First-principles data

Crystal	Space group	Theory	Mean distance from Br to its nearest neighbour [Å]
CsTlCu2Br3Cl	P1, #1	DFT (r2SCAN)	2.256